{"compound": "SnGeSi", "space_group": "P3m1, No. 156", "system": "Sn-site Bi (next to 4 Si), 1/8 substitution", "method": "DFT (LDA)", "density of states within about 0.4 eV of the Fermi energy [states/eV per atom]": 0.195}
{"compound": "ThIrGa", "space_group": "P31m", "system": "Cu substituting for Ir (next to 3 Ga and 6 Th), 1 in 9", "method": "DFT-r2SCAN", "ΔE_sub [eV]": 1.6}
{"compound": "magnesium (Mg)", "space_group": "R-3m, No. 166", "system": "(11-20) surface, 9.6 Å slab", "method": "PET-OMAD-S (machine-learned potential)", "surface formation energy [J/m²]": 0.8, "experiment": "Mg (P63/mmc): mean surface energy = 0.79 J/m²"}
{"compound": "ZrTi2CN2", "space_group": "P3m1, No. 156", "system": "(11-20) surface, 6.2 Å slab", "method": "DFT (LDA)", "work function φ [eV]": 3.3}
{"compound": "titanium dioxide (TiO2)", "space_group": "I4/m, No. 87", "system": "Ti-site Hf, 1/12 substitution", "method": "DFT-PBEsol", "lattice parameter a [Å]": 8.720, "unit cell dimension c [Å]": 3.784, "avg. dopant–NN distance (4 neighbors) [Å]": 1.981, "relative change in volume per atom [%]": 1.908}
{"compound": "TiHfN", "space_group": "Cmmm, No. 65", "system": "(1 0 0) surface, 3.5 Å slab", "method": "DFT-PBEsol", "work function φ [eV]": 3.8}
{"compound": "AlIn2As3", "space_group": "P3m1, No. 156", "system": "(11-20) surface, 6.4 Å slab", "method": "SevenNet-l3i5 (machine-learned potential)", "surface formation energy [J/m²]": 0.5}
{"compound": "Pt4SSe6Te", "space_group": "P3m1, No. 156", "system": "Se-site Bi (site 3 of 6), 1/24 substitution", "method": "DFT-r2SCAN", "remark": "doubtful: it includes the strain energy of another functional's geometry", "ΔE_sub [eV]": 0.2}
{"compound": "MgCdZnO3", "space_group": "P3m1", "system": "Cu substituting for Mg, under -1% of biaxial strain in the (0001) plane, 1 in 4", "method": "DFT-HSE06", "remark": "doubtful: the cell's symmetry or starting geometry may have kept it from a lower structure", "calculated width of the largest electronic gap close to EF [eV]": 0.858, "calculated highest occupied to lowest unoccupied eigenvalue gap [eV]": 0.000}
{"compound": "LiScTe4", "space_group": "P21/c", "system": "(001) surface, 13.9 Å film", "method": "DFT-PBEsol", "valence band maximum below the vacuum level [eV]": 4.9}
{"compound": "Zn2PI", "space_group": "R3m", "system": "sheet, 2 layers", "method": "SevenNet-l3i5+D3(BJ) (machine-learned potential)", "cleavage energy [J/m²]": 0.4}
{"compound": "InAlSb2", "space_group": "P-4m2, No. 115", "method": "DFT-PBEsol", "ΔE_mix vs. F-43m AlSb and F-43m InSb [meV/atom]": 7.219}
{"compound": "strontium titanate (SrTiO3)", "space_group": "P4/mbm, No. 127", "system": "O-site F (site 2 of 2), 1/18 substitution", "method": "DFT-PBEsol", "remark": "doubtful", "total spin magnetic moment of the cell [Bohr magnetons]": 0.132, "largest single-site spin moment (m_max) [Bohr magnetons]": 0.030}
{"compound": "AlBN2", "space_group": "P3m1, No. 156", "system": "(11-20) surface, 4.3 Å slab", "method": "HSE06@PBE", "valence band maximum below the vacuum level [eV]": 5.8}
{"compound": "Ge5SSe2Te2", "space_group": "R3m, No. 160", "method": "DFT-PBEsol", "formation enthalpy [eV atom⁻¹]": -0.2}
{"compound": "TaNbW2S8", "system": "Cl substituting for S (next to 1 Nb, 1 Ta and 1 W) in a sheet, 1 in 24", "method": "PET-OMAD-S (machine-learned potential)", "ΔE_sub [eV]": -0.5}
{"compound": "Fe6Mn", "space_group": "C2/m, No. 12", "system": "(1 0 0) surface, 13.1 Å slab", "method": "PET-OMat-S (machine-learned potential)", "surface formation energy [J/m²]": 2.8}
{"compound": "AlFeCo2", "space_group": "P4/mmm, No. 123", "system": "(1 1 0) surface, 8.1 Å slab", "method": "rVV10", "work function φ [eV]": 5.0}
{"compound": "CuIrMo6", "space_group": "P4/mmm, No. 123", "method": "PET-OMAD-S (machine-learned potential)", "remark": "doubtful: it relaxed to a cell whose proportions differ from the given one's by over 8%", "formation enthalpy [eV atom⁻¹]": 0.1}
{"compound": "Nb2CN", "space_group": "P3m1, No. 156", "system": "(11-20) surface, 6.5 Å slab", "method": "PW91", "density of states within about 0.2 eV of the Fermi energy [states/eV per atom]": 0.535}
{"compound": "GeBiSbTe4", "space_group": "R3m", "system": "sheet, 1 layer", "method": "rVV10", "remark": "doubtful: it includes the strain energy of another functional's geometry", "formation enthalpy [eV atom⁻¹]": -0.1}
{"compound": "MoWNb2", "space_group": "Cmmm, No. 65", "system": "(0 1 0) surface, 6.8 Å slab", "method": "DFT-r2SCAN", "calculated bandgap [eV]": 0.0}
{"compound": "ZnSiAsBi", "space_group": "R3m, No. 160", "system": "(11-20) surface, 6.2 Å slab", "method": "DFT-PBEsol", "average distance from each atom to its closest neighbor [Å]": 2.441, "extent of the slab's atomic coordinates along the surface normal [Å]": 4.609, "shortest interatomic distance d_min [Å]": 2.334}
{"compound": "lutetium tantalate (LuTaO4)", "space_group": "P2/c, No. 13", "system": "(0 0 1) surface, 7.9 Å slab", "method": "DFT-PBE", "surface formation energy [J/m²]": 1.4}
{"compound": "HfSSe", "space_group": "P3m1", "system": "sheet, 2 layers", "method": "GLLB-SC", "calculated lowest direct bandgap [eV]": 2.379}
{"compound": "HgY", "space_group": "Pm-3m, No. 221", "system": "(1 1 0) surface, 15.6 Å slab", "method": "DFT-PBEsol", "remark": "doubtful", "density of states within about 0.2 eV of the Fermi energy [states/eV per atom]": 1.123}
{"compound": "CdPbTe2", "space_group": "R-3m, No. 166", "system": "Te-site I, 1/14 substitution", "method": "PET-OMat-S (machine-learned potential)", "ΔE_sub [eV]": -0.5}
{"compound": "CsCl-type IrGa", "space_group": "Pm-3m", "system": "Al substituting for Ga, 1 in 16", "method": "DFT-PBEsol", "ΔE_sub [eV]": -1.0}
{"compound": "Bi2TeI", "space_group": "R-3m, No. 166", "system": "Bi-site Pb (6-fold site), doped with 6.25% lead, biaxially strained by -1.6% in the ordered crystal's own (0001) plane", "method": "rev-vdW-DF2", "lattice parameter a [Å]": 4.349, "unit cell dimension c [Å]": 54.48, "avg. dopant–NN distance (6 neighbors) [Å]": 3.227, "relative change in volume per atom [%]": -0.747}
{"compound": "AlNbO4", "space_group": "P21", "system": "(100) surface, 14.6 Å film", "method": "DFT-PBEsol", "average distance from each atom to its closest neighbor [Å]": 1.877, "extent of the slab's atomic coordinates along the surface normal [Å]": 14.11, "shortest interatomic distance d_min [Å]": 1.788}
{"compound": "MoTaS4", "space_group": "P-6m2, No. 187", "method": "PBE+D3(BJ)", "density of states within about 0.4 eV of the Fermi energy [states/eV per atom]": 0.331}
{"compound": "YSc3InN5", "space_group": "I4mm", "system": "(110) surface, 9.2 Å film", "method": "DFT (LDA)", "remark": "doubtful: it includes the strain energy of another functional's geometry", "surface formation energy [J/m²]": 1.2}